Calculations on LaCd$_9$Al$_2$ (I4$_1$/amd) with Meep, on r²SCAN yield a wire-grid PER at 365 nm of 28.7 dB and a wire-grid transmittance T at λ = 365 nm of 77 %.

With r²SCAN, we obtain for TaAu$_3$ (I4/mmm) a bulk modulus B of 200 GPa.

Calculations on ZnAlSbTe (Pmm2) with r²SCAN+rVV10 yield a shear modulus of elasticity of 28 GPa and a Young modulus of 71 GPa.

Calculations on L21 Fe$_2$VSi with r²SCAN yield a formation enthalpy of -0.36 eV per atom.

Calculations on LaMg$_2$Ga$_4$ (Immm) with r²SCAN yield a ρ(300 K) for 8 nm × 8 nm wire (r2SCAN, SOC-corrected where applicable) of 35.8 μΩ·cm, a Drude relaxation time at room temperature (r2SCAN, with any spin-orbit correction) of 8.7 fs, a phonon contribution to the resistivity at 77 K from Ziman's formula with the r2SCAN functional and any spin-orbit coupling (SOC) correction of 6.07 μΩ·cm, an intraband plasma energy at the r2SCAN level of 4.07 eV, a temperature coefficient of the phonon-limited resistivity at room temperature (r2SCAN, with any spin-orbit correction) of 0.354 % per K and a resistivity anisotropy ρ$_{max}$/ρ$_{min}$ (r2SCAN, with any spin-orbit correction) of 3.73.

Calculations on In$_3$PTe$_3$ (Pmn2$_1$) with r²SCAN yield a magnetic moment per atom of 0.00 μ_B/atom.

Calculations on the (001) surface of Mg2HgZn2Se5 (I-4m2) with r²SCAN yield a surface energy σ of 0.23 J/m^2.

Calculations on K$_2$MgS$_2$ (Ibam) with r²SCAN yield a V/N of 27.6 A^3/atom.

Calculations on CaB$_2$C$_6$ (P6/mmm) with HSE yield a calculated E$_g$ of 0.00 eV.

Calculations on Ba$_2$Mn$_2$As$_2$O (P6$_3$/mmc) with r²SCAN+rVV10 yield a maximum local magnetic moment of 3.74 μ_B, a saturation magnetization of 0.00 T and an energy advantage of parallel spin alignment over the best alternative arrangement of -104 meV per magnetic atom.

Calculations on AuBe$_2$ (Fd$\bar{3}$m) with r²SCAN yield a calculated E$_g$ of 0.00 eV.

With LDA, we obtain for the Sb$_2$Te$_3$ (01$\bar{1}$8) surface (R$\bar{3}$m) a surface energy σ of 0.32 J/m^2.

With r²SCAN, we obtain for Tl$_3$Ga$_5$Te$_8$ (P422) a density ρ of 6.63 g/cm³, a signed distance to the hull of all other phases (positive above) of 55 meV per atom and a cohesion energy of 2.81 eV per atom.

Calculations on Ag$_2$InGaS$_4$ (I$\bar{4}$) with r²SCAN yield a r2SCAN-BTE κ$_l$ ∥ a at room temperature of 0.85 W/(m K), a κ$_{lat}$,b (300 K, BTE, r2SCAN) of 0.85 W/(m K), a lattice thermal conductivity κ$_L$ in the c direction at room temperature from the phonon BTE with the r2SCAN functional of 0.74 W/(m K), a cutoff MFP giving half of the total lattice thermal conductivity at room temperature by the BTE with the r2SCAN meta-GGA of 15.5 nm, an average LTC at room temperature excluding isotope scattering, from r2SCAN Boltzmann transport calculations of 0.82 W/(m K) and a τ$_{4ph}$⁻¹/τ$_{tot}$⁻¹ for heat-carrying modes (r2SCAN-BTE, T = 300 K) of 34.3 %.

With AMSET without the carriers' screening of phonons (r²SCAN's bands fitted to HSE06's, with spin-orbit coupling), we obtain for K$_2$TeSe$_3$ (P2$_1$/c) a μ$_e$ (AMSET, 900 K) of 2 cm²/Vs, a maximum n-type power factor at 900 K (AMSET) of 3.7 μW/(cm K²), a S (AMSET, n$_e$ = 10¹⁹ cm⁻³, T = 900 K) of -526 μV/K, a maximum figure of merit zT under electron doping at 900 K using an assumed lattice thermal conductivity of 0.29, an AMSET electron mobility along the second-best axis at 900 K of 2 cm²/Vs and an inverse electron lifetime due to polar phonons in the impurity-free crystal at 900 K of 774.4 per ps.

Calculations on TaNbMo (Fmm2) with the Boltzmann equation for a metal (on r²SCAN's electron-phonon coupling, with PBEsol's spin-orbit correction) yield a r2SCAN electron mean free path at room temperature, including any spin-orbit correction of 6.8 nm, a ρ$_{ph}$(300 K) from r2SCAN with any SOC correction of 10.42 μΩ·cm, a ρ(300 K) for 8 nm × 8 nm wire (r2SCAN, SOC-corrected where applicable) of 15.2 μΩ·cm, a Drude relaxation time at room temperature (r2SCAN, with any spin-orbit correction) of 8.3 fs, a resistivity anisotropy ρ$_{max}$/ρ$_{min}$ (r2SCAN, with any spin-orbit correction) of 1.40 and an electrical resistivity due to phonon scattering at room temperature in the direction of highest conductivity (r²SCAN plus any spin-orbit coupling correction) of 8.65 μΩ·cm.